Computed values

We ran r2SCAN on NbTiB2 [Amm2, #38] and found that its elongation of the equilibrium crystal shape is 1.04, its equilibrium crystal shape (ECS) flatness is 1.07, its dominant facet family's share of the equilibrium crystal shape (ECS) area is 39 %, its average surface energy of the equilibrium crystal shape is 3.113 J/m², its formation energy of a 5 nm nanoparticle is -0.608 eV/atom and its ECS sphericity is 0.94.
When trirutile lithium hexafluorotitanate is calculated with derived from HSE06, and from the study of self-trapping (r²SCAN, with the carrier's self-interaction removed), with any spin-orbit correction, the calculated band gap (including any spin-orbit correction) minus the self-trapped electron level depth is 3.94 eV.
We ran r2SCAN on Ir2Zr3Er [Pmc21, #26] and found that its B0 is 126 GPa.
When Ni2AsTe2 [P63/mmc] is calculated with r²SCAN+rVV10, the rigidity modulus is 15 GPa and the Young modulus is 40 GPa.